First-principles data

| compound | space group | system | theory | remark | result |
|---|---|---|---|---|---|
| O at the Σ13 (510)[001] symmetric tilt grain boundary in fcc Cu | - | one solute atom per 0.98 nm² | PBEsol | the same calculation in r2SCAN missed its lab check | solute trapping energy at the most stable trap site relative to an interstitial site in bulk Cu, negative if trapped -1.32 eV |
| hydroxylated wurtzite ZnO(0001) surface with 5.6 OH per nm² in bridge sites | - | F atom (bonded to Zn of the surface; accepting 2 H bonds from O) of reacted HF (split into F (on Zn) and H (on O)), at a coverage of 0.92/nm² | r2SCAN ΔSCF on r2SCAN+rVV10 geometries | not checked against measurements; the slab has an unscreened polarization field; other products may be lower | F 1s XPS chemical shift referenced to the F atom bonded to H in the free HF molecule -7.45 eV; F 1s XPS shift due to initial-state effects, relative to H-bound F in HF vapor -3.76 eV; F 1s BE shift due to final-state effects, referenced to F bound to H in HF vapor -3.69 eV |
| amorphous Al2O3 with 7.2 OH per 100 Å² of surface | - | MoO2Cl2 adsorbed on a full inhibitor layer of butyl(dimethylamino)dimethylsilane (bound by SiMe2(nBu)(NMe2) + H* → SiC6H15* + C2H7N; 2.7 per nm²), lateral cell area: 1.11 nm² | HSE06-D3(BJ)//r2SCAN+rVV10 | not checked against measurements; one patch of a glass that a learned potential made; the slab has a lower form | E_ads of the molecule (negative = bound) -0.55 eV |
| Si(001)-2×1 surface without adsorbates | - | band of the skeletal bend at C bonded to four Si (mixed with the motion of the slab's own bonds; one mode per cell) at the reacting site after the step Si2H6(g) → Si2H5* + H* (at the two atoms of one dimer (bare Si and bare C)), lateral cell size 2.4 nm² | r2SCAN+rVV10 | the product may have lower forms | participation of the named motion in the band 42 % |
| amorphous mixed oxide of indium, gallium and zinc in the atomic proportions 2:2:1 | - | In atom (bonded to 5 O at 2.06 to 2.18 Å), melt-quench model no. 1, without defects | HSE06 on r2SCAN geometries | such values missed their lab check, which had only other elements; a learned potential made the glass | C_Q(¹¹⁵In) 169 MHz |
| amorphous InGaZnO4 | - | H atom (neighbours Zn at 1.68 Å (which has 4 O), Zn at 1.79 Å (4 O), In at 2.16 Å (5 O); nearest O at 2.40 and 2.45 Å) at interstitial H (charge -1; as H on metal; nearest metals Zn at 1.7 Å, Zn at 1.8 Å, In at 2.2 Å, Zn at 2.5 Å and In at 3.2 Å) | LAK on r2SCAN geometries | such values missed their lab check, which had only other elements; a learned potential made the glass; usually not the lowest form at this charge | ²H quadrupole coupling C_Q (eQV_zz/h) 0.030 MHz; electric-field-gradient (EFG) asymmetry η 0.89 |
| vacuum-separated HfO2 (-101) slab containing 7 cation layers and constructed from the monoclinic structure (space group P21/c) | - | unpassivated | r2SCAN+rVV10 | not checked against measurements | eff. coordination no., cation layer 1 from the surface, avg. of both faces 5.0; eff. coordination no., cation layer 2 from the surface, avg. of both faces 6.8; eff. coordination no., cation layer 3 from the surface, avg. of both faces 6.7; eff. coordination no., cation layer 4 from the surface, avg. of both faces 6.8 |
| C | Fd-3m | O on a lattice site paired with O on a lattice site, ground-state configuration in each charge state | DD-r2SCAN | - | relaxation volume for q = +2, E_F at the VBM 2.7 Å^3; relaxation volume in charge state +2 with the Fermi level at the conduction band minimum 4.4 Å^3; rate of change of the formation energy with equibiaxial tensile strain in (001), charge +2, Fermi level at the top of the valence band -141 meV/%; dE_f/dε for uniaxial stress ∥ [110] (ε > 0 in tension, q = +2, E_F = E_VBM, min. over orientations) -170 meV/%; strain coefficient of the formation energy (tension positive) for uniaxial loading along [110] with free lateral relaxation, most positive over orientations, charge +2, Fermi level at E_V 30 meV/% |